First-principles data

optB88-vdW gives Au1 Cu1 Sb1 (F4̄3m, No. 216) an elastic stiffness coefficient c44 of 8.09 GPa, a Poisson's ratio from the Hill-averaged bulk and shear moduli of 0.474, a longitudinal acoustic velocity (polycrystalline average) of 2.991 km/s, a S-wave velocity of the polycrystalline material of 0.668 km/s and a Debye temperature from elastic constants of 81.49 K.
HSE06 predicts that Al4 Co3 (I4/mmm, No. 139) has a density of states N(E) averaged over approximately EF ± 0.2 eV of 0.166 states/eV per atom, a spin polarization P close to the Fermi level of 31.75 % and a highest spin moment of any atom of 1.651 μB.
r2SCAN predicts that a 2D sheet of indium suboxide (In₂O) has an electron work function of 4.38 eV.
PBEsol gives ZrO2 (P42/nmc) (+0.75% shear strain between [001] and [110]) an E_strain of 0.060 meV per atom and a tangential stress of 0.254 GPa.